First-principles data

A Hf atom occupying a Ti lattice site (HfTi) in monoclinic Ti₂Ni₃Si₄ (P2₁/c, monoclinic) (site fraction 1/8) was studied in LDA (remark: doubtful: it includes the strain energy of another functional's geometry), where its substitution energy equals -0.19 eV.